crystal & space group & system & functional & remark & energy of formation [eV per atom] \\
\hline
Co2Cu3Au3 & P2/m & - & vdW-DF-cx & doubtful: it includes the strain energy of another functional's geometry & 0.17 \\
CdZnTe$_{2}$ & P3m1, trigonal & - & PBEsol+D3 & doubtful: it includes the strain energy of another functional's geometry & -0.31 \\
LaZnGa$_{3}$ & I-4m2, tetragonal & - & DFT-HSE06 & doubtful: it includes the strain energy of another functional's geometry & -0.59 \\
ZrNiAs & Cmcm & - & vdW-DF-cx & doubtful: it includes the strain energy of another functional's geometry & -0.54 \\
ScGeSbTe$_{4}$ & R3m, rhombohedral & - & SCAN & doubtful: it includes the strain energy of another functional's geometry & -0.50 \\
SiGe4 & R-3m & - & r²SCAN+rVV10 & doubtful: it includes the strain energy of another functional's geometry & 0.01 \\
C$_{4}$H$_{8}$N$_{2}$S$_{4}$ & C2/m, monoclinic & - & MACE-MPA-0 (machine-learned potential) & doubtful: it includes the strain energy of another functional's geometry & -0.13 \\
CoNiAl$_{2}$ & Fm-3m, cubic & - & AM05 & - & -0.62 \\
FeCoNi$_{6}$ & P4/mmm, tetragonal & - & DFT-HSE06 & - & -0.19 \\
Na2ScBiSe2S2 & P2/m & - & PET-MAD-S 1.6 (machine-learned potential) & - & -1.39 \\
NaLuTe$_{2}$ & P6$_{3}$/mmc, hexagonal & - & DFT-HSE06 & - & -1.46 \\
Mg$_{4}$BC & P-3m1, trigonal & P-3m1 ordering, 0% unlike pairs & DFT-HSE06 & doubtful: it includes the strain energy of another functional's geometry & 0.31 \\
PbSiN$_{2}$ & I-42d, tetragonal & - & DFT-PBEsol & doubtful: two programs disagree under PBEsol & -0.45 \\
BaPbBi$_{2}$ & Cmcm, orthorhombic & - & DFT (LDA) & - & -0.53 \\
Ag3TiF7 & R3m & - & PET-MAD-S 1.6 (machine-learned potential) & - & -2.32 \\
Ti$_{3}$S$_{5}$ & C2/c, monoclinic & - & MACE-MPA-0 (machine-learned potential) & - & -1.33 \\